{"formula": "transition state of the gas-phase protolysis Si(CH3)4 + CH3C(O)OH → Si(CH3)3(OC(CH3)(O)) + CH4", "case": "singlet path", "xc": "ωB97X-D3(BJ)", "breaking Si–C bond length [Å]": 2.14, "MBO of the breaking Si–C bond": 0.63, "breaking H–O bond length [Å]": 1.33, "MBO of the breaking H–O bond": 0.38, "r(Si–O) for the bond being formed [Å]": 2.11, "Mayer bond order of the forming Si-O bond": 0.52}
{"formula": "transition state of the gas-phase protolysis SiI(CH3)2(N(CH3)2) + HI → SiI2(CH3)(N(CH3)2) + CH4", "case": "singlet path", "xc": "ωB97X-D3(BJ)", "breaking Si–C bond length [Å]": 2.22, "MBO of the breaking Si–C bond": 0.52, "breaking H–I bond length [Å]": 2.26, "MBO of the breaking H–I bond": 0.37, "r(Si–I) for the bond being formed [Å]": 3.50, "Mayer bond order of the forming Si-I bond": 0.14}
{"formula": "first transition state in the aqueous oxidation of the Si-C bond of Si(OSiH3)(OH)2-CH3 (a cluster model of a low-k organosilicate) by H2SO5", "case": "3 further explicit waters, etchant at 1 mol/L, its parts already together, multistep oxidation; at this point: Si-O forms and H transfer", "xc": "B3LYP-D4/C-PCM", "d(Si–C) for the bond to the leaving group [Å]": 1.857, "magnitude of the imaginary vibrational frequency [1/cm]": 443, "bond-forming Si–O distance [Å]": 2.027, "∠(forming bond, bond to LG) [°]": 85}
{"formula": "second transition state in the aqueous cleavage of the Si-C bond of SiF3-C2H5 (a cluster model of a low-k film, as made or after a plasma) by HF", "case": "3 further explicit waters, etchant at 1 mol/L, associative path; at this point: Si-O forms, Si-C breaks and 2 H transfers", "xc": "B3LYP-D4/C-PCM", "d(Si–C) for the bond to the leaving group [Å]": 2.036, "magnitude of the imaginary vibrational frequency [1/cm]": 1147, "bond-forming Si–O distance [Å]": 2.996, "∠(forming bond, bond to LG) [°]": 60}
{"formula": "reaction intermediate of PtH(CH3)(CO)2 + SiH4 → PtH2(CO)2 + SiH3CH3 (ligand exchange, gas phase)", "case": "singlet, whose only reacting bonds are the old Pt-C and the new Pt-H", "xc": "ωB97X-D3(BJ)", "Si-C bond distance (bond that forms during the reaction) [Å]": 3.07, "Mayer bond order of the new Si–C bond made by the reaction": 0.06}
{"formula": "reactant complex of the gas-phase silylation Ru(CH2CHCH2)2(cod) + Si2H6 → Ru(CH2CHCH2)(SiH3)(cod) + SiH3CH2CHCH2", "case": "singlet; cod: 1,5-cyclooctadiene", "xc": "ωB97X-D3(BJ)", "Si-C bond distance (bond that forms during the reaction) [Å]": 2.56, "Mayer bond order of the new Si–C bond made by the reaction": 0.20}
{"formula": "the second transition state in the aqueous cleavage of the Si-C bond of Si(OH)3-CH3 (a cluster model of a low-k organosilicate) by acid hydrolysis with H3O⁺", "case": "no further explicit waters, etchant at 1 mol/L, direct path with no adduct; at this point: Si-O forms and Si-C breaks", "xc": "B3LYP-D4/C-PCM", "d(Si–C) for the bond to the leaving group [Å]": 2.404, "magnitude of the imaginary vibrational frequency [1/cm]": 115, "bond-forming Si–O distance [Å]": 2.913, "∠(forming bond, bond to LG) [°]": 155}
{"formula": "the product complex of the gas-phase ligand exchange Ni(CH2CHCH2)Cp + SiCl4 → NiCpCl + SiCl3CH2CHCH2", "case": "singlet", "xc": "ωB97X-D3(BJ)", "Si-C bond distance (bond that forms during the reaction) [Å]": 1.85, "Mayer bond order of the new Si–C bond made by the reaction": 1.11}
{"formula": "first transition state in the aqueous cleavage of the Si-C bond of Si(OH)3-C6H5 (a cluster model of a low-k film, as made or after a plasma) by F⁻", "case": "3 further explicit waters, etchant at 1 mol/L, associative path; at this point: Si-F forms", "xc": "B3LYP-D4/C-PCM", "d(Si–C) for the bond to the leaving group [Å]": 1.857, "magnitude of the imaginary vibrational frequency [1/cm]": 167, "bond-forming Si–F distance [Å]": 2.284, "∠(forming bond, bond to LG) [°]": 84}
{"formula": "intermediate in the aqueous cleavage of the Si-C bond of SiF3-CH2CH2SiH3 (a cluster model of SiC or SiCO) by F⁻", "case": "3 further explicit waters, etchant at 1 mol/L, associative path; at this point: adduct", "xc": "B3LYP-D4/C-PCM", "d(Si–C) for the bond to the leaving group [Å]": 1.904, "d(Si–O) of the new bond [Å]": 2.074, "bond angle between the newly attached and departing groups [°]": 179}
{"formula": "second transition state in the aqueous oxidation of the Si-C bond of Si(OSiH3)(OH)2-CH3 (a cluster model of a low-k organosilicate) by H2O2", "case": "3 further explicit waters, etchant at 1 mol/L, multistep oxidation; at this point: C-O forms, Si-C breaks and O-O breaks", "xc": "B3LYP-D4/C-PCM", "d(Si–C) for the bond to the leaving group [Å]": 1.987, "magnitude of the imaginary vibrational frequency [1/cm]": 554}
{"formula": "homogeneous gas-phase protolytic reaction between SiClI2CH3 and HI producing SiClI3 and CH4", "xc": "ωB97X-D3(BJ)", "r(Si–C) of the reacting bond in the first reactant [Å]": 1.85, "BO_Mayer(Si–C) of the reacting bond in reactant 1": 1.19, "q(Si) (Hirshfeld, reactant 1) [e]": 0.27, "second reactant's reacting H–I bond length [Å]": 1.61, "MBO of the reacting H–I bond in reactant 2": 0.99}